Within RPBE//rev-vdW-DF2, scission of surface-bound CC(O)O into surface-bound CO<sub>2</sub> and a carbon adatom on Ir(111) is found to have an E<sub>TS</sub> − E<sub>IS</sub>, with the adsorbed reactant as initial state of 0.56 eV.
Within rev-vdW-DF2, the SiClOH* → SiOH* + Cl* step on ruthenium/silicon-terminated CsCl-type RuSi(110) (remark: this method missed its lab check) is found to have an E<sub>TS</sub> − E<sub>IS</sub>, with the adsorbed reactant as initial state of 0.56 eV.
Within rev-vdW-DF2, CH<sub>2</sub>CHCH<sub>2</sub>* dissociation to CH<sub>2</sub>CHCH* + H* at the (0001) surface of ruthenium (remark: this method missed its lab check) is found to have an E<sub>TS</sub> − E<sub>IS</sub>, with the adsorbed reactant as initial state of 0.31 eV.
Within RPBE//rev-vdW-DF2, the reaction CHCHCHCHCH* → CHCHCCHCH* + H* on Ni(111) is found to have an E<sub>TS</sub> − E<sub>IS</sub>, with the adsorbed reactant as initial state of 0.39 eV.
the surface reaction cyclo[CH(O)CH<sub>2</sub>CHCHCHCHCH<sub>2</sub>CH](ads) → cyclo[C(O)CH<sub>2</sub>CHCHCHCHCH<sub>2</sub>CH](ads) + H(ads) on Cu(111) was studied in r2SCAN+rVV10//rev-vdW-DF2 (remark: the same calculation in rev-vdW-DF2 missed its lab check), where its E<sub>TS</sub> − E<sub>IS</sub>, with the adsorbed reactant as initial state equals 0.84 eV.
Within rev-vdW-DF2, the elementary step SiClOH* + * → SiOH* + Cl* on Mo<sub>5</sub>Si<sub>3</sub>(110) with Si termination (remark: this method missed its lab check) is found to have an E<sub>TS</sub> − E<sub>IS</sub>, with the adsorbed reactant as initial state of 0.73 eV.
CH<sub>3</sub>CC* dissociation to CH<sub>2</sub>CC* + H* on the Al<sub>3</sub>Sc(111) surface exposing both Al and Sc was studied in optB88-vdW//rev-vdW-DF2 (remark: the same calculation in rev-vdW-DF2 missed its lab check), where its E<sub>TS</sub> − E<sub>IS</sub>, with the adsorbed reactant as initial state equals 1.00 eV.
Within optB88-vdW//rev-vdW-DF2, C<sub>2</sub>H<sub>5</sub>* -> CH<sub>3</sub>CH* + H* on RhSi(011) with the MnP structure, Si-terminated, in the b < a < c setting (remark: the same calculation in rev-vdW-DF2 missed its lab check) is found to have an E<sub>TS</sub> − E<sub>IS</sub>, with the adsorbed reactant as initial state of 1.26 eV.
the reaction AlH(iPr-amd)* → Al(iPr-amd)* + H* on Al/Ni-terminated NiAl(110) (iPr-amd: N,N'-diisopropylacetamidinate) was studied in RPBE//rev-vdW-DF2, where its E<sub>TS</sub> − E<sub>IS</sub>, with the adsorbed reactant as initial state equals 0.11 eV.
Within RPBE//rev-vdW-DF2, the reaction CH3CCHC(CH3)O* → CH3CCHC(CH2)O* + H* on Co/Si-terminated CoSi(100) is found to have an E<sub>TS</sub> − E<sub>IS</sub>, with the adsorbed reactant as initial state of 0.60 eV.
Within rev-vdW-DF2, the reaction Mo((CH3)3CN)2(N(CH3)2)2* → Mo(CH3C(CH2)(CH3)N)((CH3)3CN)(N(CH3)2)2* + H* on Mo(110) precovered with 14.3 Zn per nm² (slab cell with a surface area of 1.75 nm²) (remark: this method missed its lab check on clean surfaces' barriers) is found to have an E<sub>TS</sub> − E<sub>IS</sub>, with the adsorbed reactant as initial state of 1.84 eV and an E<sub>a</sub>,app (from the gas-phase reactant) of 0.66 eV.
Within rev-vdW-DF2, SiH<sub>2</sub>Cl<sub>2</sub>* dissociation to SiH<sub>2</sub>Cl* + Cl* on the NiSi(111) surface exposing both Ni and Si (remark: this method missed its lab check; the saddle is mainly another motion than the bond's breaking; further bonds break past the saddle) is found to have an E<sub>TS</sub> − E<sub>IS</sub>, with the adsorbed reactant as initial state of 0.32 eV and an E<sub>a</sub>,app (from the gas-phase reactant) of -0.08 eV.
Within r2SCAN+rVV10//rev-vdW-DF2, the elementary step COOH* + * → CO<sub>2</sub>* + H* on RuAl(100) with Al termination (remark: the same calculation in rev-vdW-DF2 missed its lab check) is found to have an E<sub>TS</sub> − E<sub>IS</sub>, with the adsorbed reactant as initial state of 1.17 eV.
Within rev-vdW-DF2, the elementary step CH<sub>3</sub>O* + * → HCHO* + H* on Mo<sub>3</sub>Si(110) with Si termination (remark: this method missed its lab check) is found to have an E<sub>TS</sub> − E<sub>IS</sub>, with the adsorbed reactant as initial state of 1.15 eV.
the reaction CHNH* → CNH* + H* on Co/Si-terminated CoSi2(110) was studied in r2SCAN+rVV10//rev-vdW-DF2 (remark: the same calculation in rev-vdW-DF2 missed its lab check), where its E<sub>TS</sub> − E<sub>IS</sub>, with the adsorbed reactant as initial state equals 1.28 eV.
Within RPBE//rev-vdW-DF2, the elementary step HCO* + * → CO* + H* on NbSi<sub>2</sub>(10-12) with Si termination (remark: the surface itself rearranges) is found to have an E<sub>TS</sub> − E<sub>IS</sub>, with the adsorbed reactant as initial state of 1.14 eV.
the surface reaction cyclo[CCHCH(O)CHCHCH](ads) → cyclo[CCH(O)CHCCHCH](ads) + H(ads) on W(110) was studied in r2SCAN+rVV10//rev-vdW-DF2 (remark: the same calculation in rev-vdW-DF2 missed its lab check), where its E<sub>TS</sub> − E<sub>IS</sub>, with the adsorbed reactant as initial state equals 1.16 eV.
Within rev-vdW-DF2, the reaction Ta(NH3)Cl5* → Ta(HCl)(NH2)Cl4* on N-terminated ε-TaN(10-11) (remark: this method missed its lab check; only an estimate, as no saddle converged; the top lies below the separated reactants or products) is found to have an E<sub>TS</sub> − E<sub>IS</sub>, with the adsorbed reactant as initial state of 2.03 eV.
Within rev-vdW-DF2, the reaction SiH3N(C(CH3)(NCH3))(CH3)* → Me-amd* + SiH3* on Si-terminated NiSi2(111) (Me-amd: N,N'-dimethylacetamidinate) (remark: this method missed its lab check; it probably has a faster way to split) is found to have an E<sub>TS</sub> − E<sub>IS</sub>, with the adsorbed reactant as initial state of 0.37 eV and an E<sub>a</sub>,app (from the gas-phase reactant) of -0.72 eV.
the reaction Al(CH2CHCH2)I2* → Al(CH2CHCH2)I* + I* on Al/Rh-terminated RhAl(110) was studied in rev-vdW-DF2 (remark: this method missed its lab check), where its E<sub>TS</sub> − E<sub>IS</sub>, with the adsorbed reactant as initial state equals 0.01 eV and its E<sub>a</sub>,app (from the gas-phase reactant) equals -3.50 eV.
MoO(NH<sub>3</sub>)Cl<sub>3</sub>* → MoO(NH<sub>3</sub>)Cl<sub>2</sub>* + Cl* on the Mo/N-terminated β-Mo<sub>2</sub>N(001) surface was studied in rev-vdW-DF2 (remark: this method missed its lab check), where its E<sub>TS</sub> − E<sub>IS</sub>, with the adsorbed reactant as initial state equals 0.54 eV.
the reaction Hf(NH)Br* → HfNBr* + H* on Hf/N-terminated HfN(100) was studied in r2SCAN+rVV10//rev-vdW-DF2 (remark: the same calculation in rev-vdW-DF2 missed its lab check; the program warned about an electronic state; the barrier may be too low, as DFT didn't follow the whole path), where its E<sub>TS</sub> − E<sub>IS</sub>, with the adsorbed reactant as initial state equals 1.13 eV.
SiClI<sub>3</sub>(ads) → SiClI<sub>2</sub>(ads) + I(ads) on hexagonal MoSi<sub>2</sub>(10-11) (Si termination) was studied in RPBE//rev-vdW-DF2 (remark: the saddle has no imaginary mode on a rigid slab; the reactant is unbound in this method, so this means little), where its E<sub>TS</sub> − E<sub>IS</sub>, with the adsorbed reactant as initial state equals 0.35 eV.
the reaction Al(EtCp)(CH3)* → Al(CH3)* + (EtCp)* on Al/Co-terminated CoAl(110) was studied in optB88-vdW//rev-vdW-DF2 (remark: the same calculation in rev-vdW-DF2 missed its lab check), where its E<sub>TS</sub> − E<sub>IS</sub>, with the adsorbed reactant as initial state equals 0.44 eV.
the elementary step SiBrN(CH<sub>3</sub>)<sub>2</sub>* + * → N(CH<sub>3</sub>)<sub>2</sub>* + SiBr* on tetragonal WSi<sub>2</sub>(112) with Si termination was studied in r2SCAN+rVV10//rev-vdW-DF2 (remark: the same calculation in rev-vdW-DF2 missed its lab check), where its E<sub>TS</sub> − E<sub>IS</sub>, with the adsorbed reactant as initial state equals 0.12 eV.
SiClI<sub>2</sub>_ad → SiClI_ad + I_ad on IrSi (011) (Si-terminated, axes b < a < c) was studied in r2SCAN+rVV10//rev-vdW-DF2 (remark: the same calculation in rev-vdW-DF2 missed its lab check), where its E<sub>TS</sub> − E<sub>IS</sub>, with the adsorbed reactant as initial state equals 0.03 eV.
Within r2SCAN+rVV10//rev-vdW-DF2, cyclo[CCH<sub>2</sub>CH<sub>2</sub>CHCHCHCH<sub>2</sub>CH]* → cyclo[CCCH<sub>2</sub>CH<sub>2</sub>CHCHCHCH<sub>2</sub>]* + H* on Al/Ir-terminated IrAl(110) (remark: the same calculation in rev-vdW-DF2 missed its lab check) is found to have an E<sub>TS</sub> − E<sub>IS</sub>, with the adsorbed reactant as initial state of 0.01 eV.
Within optB88-vdW//rev-vdW-DF2, the reaction SiH3SiH* → SiH3* + SiH* on Si-terminated TiSi(210) (axes b < c < a) (remark: the same calculation in rev-vdW-DF2 missed its lab check) is found to have an E<sub>TS</sub> − E<sub>IS</sub>, with the adsorbed reactant as initial state of 0.43 eV.
the elementary step CH<sub>3</sub>C(CH<sub>2</sub>)CH<sub>3</sub>* + * → CH<sub>3</sub>C(CH)CH<sub>3</sub>* + H* on Al<sub>3</sub>Ti(110) with Al termination was studied in rev-vdW-DF2 (remark: this method missed its lab check; the surface itself rearranges), where its E<sub>TS</sub> − E<sub>IS</sub>, with the adsorbed reactant as initial state equals 1.09 eV and its E<sub>a</sub>,app (from the gas-phase reactant) equals 0.56 eV.
SiH<sub>2</sub>I<sub>2</sub>_ad → SiHI<sub>2</sub>_ad + H_ad on PtSi (011) (Si-terminated, axes b < a < c) was studied in rev-vdW-DF2 (remark: this method missed its lab check; the barrier may be too low, as DFT didn't follow the whole path), where its E<sub>TS</sub> − E<sub>IS</sub>, with the adsorbed reactant as initial state equals 0.34 eV and its E<sub>a</sub>,app (from the gas-phase reactant) equals -0.24 eV.
the reaction Al(N(CH3)2)3F* → Al(N(CH3)2)3* + F* on Al-terminated Al3Ta(110) was studied in RPBE//rev-vdW-DF2, where its E<sub>TS</sub> − E<sub>IS</sub>, with the adsorbed reactant as initial state equals 0.42 eV.
the reaction Cu(CH3N(CH3)CH2CH(CH2)O)* → Cu* + CH3N(CH3)CH2CH(CH2)O* on Al-terminated θ-CuAl2(001) was studied in optB88-vdW//rev-vdW-DF2 (remark: the same calculation in rev-vdW-DF2 missed its lab check), where its E<sub>TS</sub> − E<sub>IS</sub>, with the adsorbed reactant as initial state equals 0.51 eV.